DFT results

Formula, Space group, System, Theory, Remark, Result
WAl5, P6322, "(10-11) surface, outer planes as cut: W/Al/Al/Al at depths of 0.0/0.3/0.6/1.0 Å", optB88-vdW//rev-vdW-DF2, not checked against measurements, surface energy (at mid-range chemical potentials) 2.2 J/m²
gas-phase reaction HMe-amd → CH3NC(CH3)NCH2 + H2, -, "HMe-amd: N,N'-dimethylacetamidine", CCSD(T)//PBE0-D3(BJ), the same calculation in ωB97M-V missed its lab check on main-group barriers, activation enthalpy at 298 K (one step) 310.3 kJ/mol
"anion dissociation (WHF₅⁻ → WF₅ + H⁻, gas phase)", -, -, ωB97M-V//ωB97X-D3(BJ), not checked against measurements, dissociation energy at 0 K 4.32 eV
HfO2, Pca21, Mn on Hf's site, r2SCAN with HSE06 band edges, a lower state may be missing; a charge may not be stable; less sure for a partly filled d or f shell; the carriers may be the host's own; the host's gap may be too narrow; this method missed its lab check, transition level above valence band (+3/+1) 0.00 eV; transition level below conduction band (+3/+1) 6.08 eV